* Mg2HgS3 (space group Cmc21): r²SCAN+rVV10 ΔE_f -1.2 eV/atom
* Tm6CoBi2 (space group P-62m): r2SCAN shear modulus 35 GPa, Young modulus 88 GPa
* Hg2Cd2ZnTe5 (space group I-4m2): G0W0@r²SCAN (with r²SCAN's spin-orbit coupling added) calculated smallest direct gap from G0W0 with spin-orbit coupling 0.65 eV, calculated difference between the direct and fundamental band gaps (G0W0+SOC) 0.00 eV
* Cu2WO4 (space group P-1): r2SCAN net magnetic moment μ 0.0 Bohr magnetons per atom
* MnGe2Se4 (space group C2/m): r²SCAN+rVV10 calculated isolated monolayer bandgap 0.50 eV
* P4O7S (space group P-1): r²SCAN+rVV10 ΔE_f -1.7 eV/atom
* La3Pd6Ga2 (space group Im-3m): r2SCAN average volume per atom 20 A^3/atom
* HfZr2N4 (space group Cmcm): r²SCANh ΔE_f -1.8 eV/atom
* Sc4Rh7Ge6(211) slab (space group Im-3m): r2SCAN surface formation energy 1.8 J/m2
* Ba15CdHf4Ti12O48 (space group Cm): HSE06 calculated bandgap 4.1 eV
* Nb24B16P (space group I4/m), non-spin-polarized: r2SCAN mass density 7.65 g/cm^3, cohesive energy (E_coh) 6.84 eV/atom, density of states at the Fermi energy 0.292 per eV per atom
* ZrMoN (space group P4/nmm), B in an interstitial position: r2SCAN single-atom boron binding energy in the host -1.35 eV, volume change on inserting one B atom 8.3 Å^3, change in total magnetic moment of the cell on adding one B atom 0.00 μB